First-principles data

According to r²SCAN, LuOs2 (P63/mmc) has a states at Fermi level with spin-orbit coupling of 0.95 per eV per atom and a cohesive energy with spin-orbit coupling of 7.03 eV/atom.

At the r²SCAN level, FeGe<sub>3</sub>Pt<sub>4</sub>Sr<sub>2</sub> (P-4m2) shows a states at Fermi level with spin-orbit coupling of 0.51 per eV per atom.

At the r2SCAN+rVV10 level, TaTe2 (C2/m) shows a states at Fermi level with spin-orbit coupling of 0.02 per eV per atom.

At the r²SCAN level, FeTaTi<sub>4</sub> (C2/m) shows a states at Fermi level with spin-orbit coupling of 0.91 per eV per atom and a cohesive energy with spin-orbit coupling of 5.13 eV/atom.

According to r²SCAN, FeOPdTe (P4/nmm) has a states at Fermi level with spin-orbit coupling of 0.47 per eV per atom.

According to r²SCAN, NiPtRhZr (Pmmm) has a states at Fermi level with spin-orbit coupling of 0.47 per eV per atom and a cohesive energy with spin-orbit coupling of 5.95 eV/atom.

At the r2SCAN+rVV10 level, AuSb<sub>3</sub> (R-3m) shows a states at Fermi level with spin-orbit coupling of 0.45 per eV per atom.

According to r²SCAN, As<sub>4</sub>IrLa<sub>2</sub>Pt<sub>3</sub> (P-4m2) has a states at Fermi level with spin-orbit coupling of 0.31 per eV per atom.

According to r²SCAN, Mg3CuAu2 (Cmmm) has a states at Fermi level with spin-orbit coupling of 0.29 per eV per atom.

At the r2SCAN+rVV10 level, AsLa<sub>6</sub>P<sub>2</sub>Te<sub>3</sub> (C2/m) shows a states at Fermi level with spin-orbit coupling of 0.43 per eV per atom.

At the r²SCAN level, Au<sub>4</sub>Ge<sub>2</sub>Sn (C2/m) shows a states at Fermi level with spin-orbit coupling of 0.35 per eV per atom.

At the r²SCAN level, AuGa<sub>4</sub>IrSc<sub>2</sub> (Amm2) shows a states at Fermi level with spin-orbit coupling of 0.36 per eV per atom.

According to r²SCAN, As<sub>3</sub>CuPt<sub>4</sub>Y<sub>2</sub> (P-4m2) has a states at Fermi level with spin-orbit coupling of 0.46 per eV per atom.

At the r²SCAN level, GeIr<sub>2</sub>La<sub>2</sub> (C2/c) shows a states at Fermi level with spin-orbit coupling of 0.54 per eV per atom.

At the r2SCAN+rVV10 level, Fr<sub>3</sub>O<sub>8</sub>Rb<sub>2</sub> (C2/m) shows a states at Fermi level with spin-orbit coupling of 0.62 per eV per atom.

At the r²SCAN level, CoSb<sub>2</sub> (cobalt diantimonide) (Pnnm) shows a states at Fermi level with spin-orbit coupling of 0.28 per eV per atom.

According to r²SCAN, Ir<sub>4</sub>La<sub>2</sub>NiP<sub>3</sub> (P-4m2) has a states at Fermi level with spin-orbit coupling of 0.32 per eV per atom and a cohesive energy with spin-orbit coupling of 5.77 eV/atom.

According to r²SCAN, Hf2Cr3Si (R-3m) has a states at Fermi level with spin-orbit coupling of 0.82 per eV per atom and a cohesive energy with spin-orbit coupling of 4.72 eV/atom.

At the r²SCAN level, NiPdTe3 (Pm) shows a states at Fermi level with spin-orbit coupling of 0.48 per eV per atom.

At the r²SCAN level, ScHfCo2 (P4/mmm) shows a states at Fermi level with spin-orbit coupling of 0.36 per eV per atom and a cohesive energy with spin-orbit coupling of 5.21 eV/atom.

At the r2SCAN+rVV10 level, AuBa<sub>2</sub>IrN (P4/mmm) shows a states at Fermi level with spin-orbit coupling of 0.37 per eV per atom.

According to r²SCAN, PdAu2In2 (R-3m) has a states at Fermi level with spin-orbit coupling of 0.26 per eV per atom.

According to r²SCAN, Al<sub>2</sub>BaIrZn (P4/mmm) has a states at Fermi level with spin-orbit coupling of 0.42 per eV per atom.

According to r²SCAN, AlNb<sub>3</sub>Ta<sub>2</sub> (Cmmm) has a states at Fermi level with spin-orbit coupling of 1.03 per eV per atom and a cohesive energy with spin-orbit coupling of 6.39 eV/atom.